Computed values

Crystal	Space group	System	Method	Work function φ [eV]
Tm2CuAl intermetallic	P4/mmm, no. 123	(111) facet	r2SCAN	3.6
calcium copper phosphide (CaCuP)	P6_3/mmc, no. 194	(0001) facet	r2SCAN	2.0
La2SiSb (101)	Cmcm, no. 63	-	r2SCAN	3.3
manganese cobalt silicide (MnCo2Si2)	P-3m1, no. 164	(11-20) facet	r2SCAN	4.6
nickel indium nitride (Ni3InN)	Pm-3m, no. 221	(210) facet, treated as non-magnetic	r2SCAN	4.6
RbPtGa6 intermetallic	P4/mmm, no. 123	(111) facet	r2SCAN	3.0
CuZr8N8S5 (001)	P2/m, no. 10	-	r2SCAN	5.9
TiPd12 intermetallic	Im-3, no. 204	(310) facet	r2SCAN	4.9
titanium silicide (TiSi)	Cmcm, no. 63	(111) facet	r2SCAN	4.5
Rh2TaIn intermetallic	I4/mmm, no. 139	(111) facet	r2SCAN	4.3
rhenium gold bismuth antimonide (ReAu5Bi3Sb9)	P-3, no. 147	(20-21) facet	r2SCAN	4.4
hafnium bismuth selenide (Hf3BiSe)	P4/nmm, no. 129	(001) facet	rev-vdW-DF2	4.5